DFT results

PBEsol predicts that the CsCl-type neptunium arsenide (110) surface in No. 221 (thickness t = 7.3 Å) has a mean distance to the nearest neighbour of 2.925 Å, a distance between the film's outermost nuclei of 5.193 Å and a shortest distance between two atoms of 2.867 Å.

r²SCAN+SOC gives the ZrNaS2 (11-20) surface in No. 166 (thickness t = 9.1 Å) a work function of 3.1 eV.

HSE06 gives Li substituting for Si (site 1 of 2) in coesite (SiO2) in C2/c (1 in 8) (remark: doubtful: it includes the strain energy of another functional's geometry) a substitution energy of 10.5 eV.

SG4 predicts that MoTaNb6 in No. 63 has a volume of 17 Å³/atom.

HSE06 predicts that the Nb2Zr3N5 (100) surface in No. 12 (thickness t = 9.2 Å) (remark: doubtful: it includes the strain energy of another functional's geometry) has a surface energy of 2.6 J/m2.

r²SCAN predicts that the AlNi2Ti2 (100) surface in No. 127 (thickness t = 10.1 Å) has a surface energy of 2.5 J/m2.

r²SCAN gives the Rh4Zr3Mg (11-20) surface in No. 166 (thickness t = 4.6 Å) a surface energy of 1.6 J/m2.

rigid-ion Morse (force field) predicts that the CaSr4O5 (110) surface in No. 87 (thickness t = 5.6 Å) has a surface energy of 0.9 J/m2.

SCAN+rVV10 predicts that the AlCoLa (010) surface in No. 14 (thickness t = 8.8 Å) has a work function of 3.3 eV.

PBEsol+D3(BJ) gives the potassium lanthanum sulfide (11-20) surface in No. 166 (thickness t = 12.7 Å) an ionization potential of 4.5 eV.

r²SCAN predicts that Al substituting for Zn in SrZnSn in P63/mmc (1 in 8) has a lattice constant a of 4.588 Å, a lattice constant c of 9.363 Å, a mean distance from the doped site to its 3 nearest neighbours of 2.680 Å and a change in volume per atom of 0.809 %.

PBEsol gives Pt at the Co position in NiCo in No. 141 (1 in every 16 substituted) a density of states within about 0.4 eV of the Fermi level of 1.163 states/eV per atom, a spin polarisation near the Fermi level of -66.64 %, a net spin moment of the cell of 35.77 μB and a largest spin moment on one atom of 1.754 μB.

r²SCAN+D3(BJ) gives Sb at the Te position (site 7 of 8) in Mo2WNbTe8 in No. 6 (1 in every 32 substituted) a lattice constant a of 6.452 Å, a lattice constant b of 3.506 Å, a lattice constant c of 13.65 Å, a mean distance from the doped site to its 3 nearest neighbours of 2.784 Å and a change in volume per atom of 0.402 %.

GLLB-SC predicts that a freestanding sheet of aluminum monotelluride in No. 12 (1 ML) has a calculated band gap of 3.1 eV.

r²SCAN predicts that the GaCoZr2 (110) surface in No. 11 (thickness t = 9.1 Å) has a mean distance to the nearest neighbour of 2.525 Å, a distance between the film's outermost nuclei of 8.979 Å and a shortest distance between two atoms of 2.398 Å.

PBEsol predicts that a neutral Ni-on-Al antisite (site 4 of 7) in Rh3CoNi3Al7 in P1 (28-atom cell, from the pure elements) has a formation energy of 1.5 eV.

BEEF-vdW predicts that Ag3Ti3S8 in No. 166 has a density of states within about 0.4 eV of the Fermi level of 0.355 states/eV per atom.

SevenNet-0 (machine-learned potential) gives the (10-10) surface of Zn3S2Se in P31m (17.3 Å film) a surface energy of 0.4 J/m2.

r²SCAN gives the SnAuBa (11-20) surface in No. 194 (thickness t = 4.7 Å) a density of states within about 0.2 eV of the Fermi level of 1.145 states/eV per atom.

PET-OMat-S+D3(BJ) (machine-learned potential) gives HgCdSSe in No. 156 a volume of 27 Å³/atom.

MACE-MPA-0 (machine-learned potential) gives a neutral As interstitial in La6AsP2Se3 in No. 12 (36-atom supercell, referenced to the pure elements) a formation energy of 2.1 eV.

HSE06 gives the AlZnZr2 (100) surface in No. 139 (thickness t = 8.6 Å) (remark: doubtful: it includes the strain energy of another functional's geometry) a surface energy of 1.7 J/m2.

PBEsol predicts that P at the S position (site 2 of 2) in a sheet of CuNiS4 (1 in every 24 substituted) has a density of states within about 0.4 eV of the Fermi level of 0.368 states/eV per atom.

PBEsol predicts that C at the P position in In6PAs2Sb3 in No. 156 (1 in every 4 substituted) has a substitution energy of 3.3 eV.